We ran HSE06 on Cs2Ag2ZrSe4 in C222, No. 21 (ordered, space group C222, 50% unlike pairs) and found that its energy relative to the C222 order with 100% unlike pairs is 46.37 meV/atom. When Cs2Cu2HfSe4 in C2, No. 5 is calculated with r²SCAN, the energy relative to the C222 order with 100% unlike pairs is 130.8 meV/atom. We ran r²SCAN on K2Au2ZrTe4 in P2, No. 3 (ordered, space group C222, 50% unlike pairs) and found that its energy relative to the C222 order with 100% unlike pairs is 85.37 meV/atom. We ran PBEsol on K2Ag2TiS4 in P1 and found that its energy relative to the C222 order with 100% unlike pairs is 111.4 meV/atom. When Rb2Li2ZrS4 in C222 (C222 order with 50% unlike pairs) is calculated with mBEEF (remark: doubtful: it includes the strain energy of another functional's geometry), the energy relative to the C222 order with 100% unlike pairs is -0.736 meV/atom.